Simulation summary

WSe2 (P63/mmc), 2H polytype, in tension along [0001], other stresses relaxed / r2SCAN+rVV10 / distance between the W-Se neighbours that the load stretches most (at 9.4% tensile strain) 2.533 Å
gas-phase formation of Ga(C2H5)(CH3)2 and Zn(C2H5)(CH3) from Ga(CH3)3 and Zn(C2H5)2 via ligand exchange / ωB97X-D3(BJ) / reaction entropy at 298 K and 1 bar 13.7 J/(mol K) / zero-point contribution to the reaction enthalpy -0.4 kJ/mol